compound & symmetry & system & method & result \\
\hline
ScIn$_2$AlGa$_2$N$_6$ & Cm & C$_{\mathrm{N}}$ (next to 3 In and 1 Sc), 1 in 18 & DFT (PBE) & computed width of the largest electronic gap close to E$_F$ 0.929 eV; computed ε(lowest unoccupied) − ε(highest occupied) 0.000 eV \\
BeGeAs$_2$ (11-20) & R3m & 5.7 Å film & RPBE & work function 5.1 eV \\